Simulation summary

Compound, Symmetry, System, Functional, Remark, Result
zircon-type HfSiO4, -, "(110)-oriented surface, thickness t = 9.4 Å", DFT-LDA, -, E_vac − E_CBM 3.9 eV
Mo2SSe3, "P3m1, trigonal", "neutral S vacancy, 24-atom host supercell, chemical potentials taken from the elemental phases", PBE+D3(BJ), -, formation energy 3.6 eV
PdNiSi2, Pmc21, "(010) surface, 11.7 Å film", GGA-PBE, -, electron work function 4.3 eV
ZnHgSe2, "P3m1, trigonal", "(11-20)-oriented surface, thickness t = 8.3 Å", LAK, doubtful: it includes the strain energy of another functional's geometry, γ_surf 0.2 J m-2
Ir, -, "Mn substitutional, 1/27 substitution", GGA-PBEsol, -, density of states within about 0.4 eV of the Fermi energy 0.861 states/eV per atom; spin polarization near the Fermi level 3.22 %; total magnetic moment per cell 0.702 Bohr magnetons; maximum site-projected spin moment 2.109 Bohr magnetons
CuSnO2, "P4mm, tetragonal", "2D sheet, number of layers: 2", PBE+D3(BJ), doubtful, electron work function 5.2 eV
PbMg3Ca4Ge4, "P-43m, cubic", -, SevenNet-l3i5 (machine-learned potential), -, incompressibility 44 GPa
rock-salt ScN, "Fm-3m, cubic", "(001)-oriented surface, thickness t = 4.5 Å", optB88-vdW, -, E_vac − E_CBM 2.8 eV